Computed values

When gaseous NiCl2(AsH3) (name: (arsine)dichloronickel) is calculated with ωB97M-V//ωB97X-D3(BJ), the ground-state spin multiplicity is 3.
We ran DLPNO-CCSD(T)/CBS//B3LYP-D4 plus ωB97M-V/SMD solvation on the Si-N cleavage reaction in the SiN_x wet etch by aqueous HF (model cluster Si(NH2)3-NHSiH3) (3 further explicit waters, etchant at 1 mol/L, associative path) (remark: this method missed its lab check; in ωB97M-V/SMD it lies below a neighboring minimum, so is no barrier from that side) and found that its Gibbs energy of the second transition state relative to the separated reactants (H transfer, 25 °C) is 9.1 kJ/mol and its Gibbs energy of the fourth transition state relative to the separated reactants (Si-N breaks, 25 °C) is -3.6 kJ/mol.